Calculations on InAl3O6 (#12) with TPSS yield a formation energy per atom of -2.64 eV atom⁻¹.
Calculations on Ir4N (#221) with DFT (PBEsol) yield a formation energy per atom of 0.78 eV atom⁻¹.
Calculations on ZnTeSe4 (#13) with DFT (PBEsol) yield a formation energy per atom of -0.06 eV atom⁻¹.
Calculations on SrCaW2O8 (#82) with hybrid DFT (HSE06) yield a formation energy per atom of -2.67 eV atom⁻¹.
Calculations on Ti3Ag2 (#139) with DFT (r2SCAN) yield a formation energy per atom of 0.00 eV atom⁻¹.
Calculations on CoPt (#129) with MACE-MPA-0 (machine-learned potential) yield a formation energy per atom of -0.05 eV atom⁻¹. As measured, CoPt (P4/mmm) has a formation enthalpy of -26.8 kJ/mol (ordered).
Calculations on Mg2SO4 (P2/c) with r2SCAN+D3(BJ) yield a formation energy per atom of -1.70 eV atom⁻¹.
With DFT (PBEsol), we obtain for SrMgAg2In2 (#164) a formation energy per atom of -0.30 eV atom⁻¹.